| Formula | Symmetry | Case | Functional | Average volume per atom [Å³/atom] |
|---|---|---|---|---|
| LiBa<sub>7</sub>W<sub>8</sub>O<sub>32</sub> (lithium barium tungsten oxide) | I-4 | - | DFT (r2SCAN) | 16 |
| BaCaTe2 | R-3m | - | r²SCAN+rVV10 | 37 |
| Ag<sub>8</sub>Ga<sub>7</sub>SbSe<sub>8</sub>S<sub>8</sub> | P1 | - | r²SCANh | 24 |
| MnTi3Se6 | R-3 | - | r²SCAN+rVV10 | 21 |
| Y10Pb3Sn3 | P-62m | - | DFT (r2SCAN) | 29 |
| NiF3 | R-3 | - | DFT (r2SCAN) | 11 |
| Co2GaGe2 | P-3m1 | - | DFT (PBEsol) | 13 |
| VSbO<sub>4</sub> | Pnna | - | DFT (r2SCAN) | 12 |
| InGa2Sb3 | Cc | - | r²SCAN+rVV10 | 30 |
| TaMo<sub>4</sub>Si<sub>3</sub> (tantalum molybdenum silicide) | I4/mcm | - | DFT (r2SCAN) | 15 |
| Ba<sub>2</sub>MgTeO<sub>6</sub> | Fm-3m | - | DFT (r2SCAN) | 13 |
| Zn12GeSi5O24 | P1 | - | r²SCANh | 12 |
| RhSbTe | P2<sub>1</sub>3 | - | r²SCAN+rVV10 | 22 |
| Li4Ag3 | Immm | - | DFT (r2SCAN) | 16 |
| CuSnPTe | R3m | - | r²SCAN+rVV10 | 25 |
| Ba<sub>3</sub>Ga<sub>5</sub> intermetallic | P6<sub>3</sub>/mmc | - | DFT (r2SCAN) | 28 |
| Zr<sub>2</sub>O (zirconium oxide) | P4<sub>2</sub>/mnm | spin-restricted | DFT (r2SCAN) | 16 |
| ZnInGeAs<sub>3</sub> | Cm | - | DFT (r2SCAN) | 24 |
| CaGe (calcium germanide) | Cmcm | - | r²SCAN+rVV10 | 24 |
| Cu<sub>2</sub>ZnSiTe<sub>2</sub>Se<sub>2</sub> | C2 | - | r²SCAN+rVV10 | 23 |
| ZrCo4Al | F-43m | - | DFT (r2SCAN) | 13 |
| La<sub>2</sub>Pt<sub>7</sub>Al<sub>12</sub> intermetallic | P-6 | - | DFT (r2SCAN) | 17 |
| CaCo<sub>2</sub>As<sub>2</sub> (calcium cobalt arsenide) | I4/mmm | - | r²SCAN+rVV10 | 16 |
| ZrMoN (zirconium molybdenum nitride) | P4/nmm | - | DFT (r2SCAN) | 13 |